Simulation summary

ordered In0.5Al0.5P [I-42d, No. 122], phosphorus monovacancy (V_P) by HSE06 → ε(3+/+) − Ev 0.27 eV, Ec − ε(3+/+) 2.09 eV, ε(+/-) − Ev 1.57 eV, Ec − ε(+/-) 0.79 eV
Cs3Al2Sb3 (cesium aluminum antimonide) [P21/m, No. 11], aluminum monovacancy (V_Al) by r²SCAN+rVV10 with HSE06 band edges (remark: further charges may be stable) → zero-phonon line for hole capture in charge state 0 0.81 eV, structural relaxation energy after a defect of charge 0 captures a hole 0.38 eV, avg. phonon energy (h⁺ capture at q = 0) 16 meV, lower bound to the Huang-Rhys S factor for hole capture at a centre in charge state 0 24.4, classical hole capture barrier (q = 0) 0.12 eV, emission peak energy for radiative hole capture in charge state 0 0.43 eV